Computed values

## wurtzite GaN, Ti replacing Ga, charge 0, spin 1/2, about Cs symmetry, nucleus: N with 3 Ga at 1.93 to 1.94 Å and 1 Ti at 2.01 Å, 2.01 Å from the atom with the most spin, mean of 2 alike
r2SCAN on HSE06 geometries results
remark: in a test radical the isotropic part was over 25% off the all-electron value
¹⁴N isotropic hyperfine coupling constant: -2.41 MHz
b(¹⁴N) in A∥ = a + 2b: 0.52 MHz